Calculated properties

r2SCAN run on amorphous oxide of Ga and Zn in the atomic ratio 1:1, Zn atom (neighbours O at 1.91 and 1.92 Å; nearest metal Ga at 2.66 Å; 2.25 Å from the defect) with the most spin in its sphere at an O vacancy holding one H (charge 0; as H on metal; the missing O was bonded to 2 Ga and 2 Zn; nearest metals Zn at 1.9 Å, Ga at 2.1 Å, Ga at 2.1 Å, Zn at 2.3 Å and Zn at 3.2 Å) (remark: a learned potential made the glass; this form is never the stable one in HSE06) finished: integrated s spin density within the atom's PAW sphere = 0.093 electrons, p-orbital spin population in the atom's PAW sphere = 0.073 electrons, nd↑ − nd↓ in the atom's PAW sphere = 0.007 electrons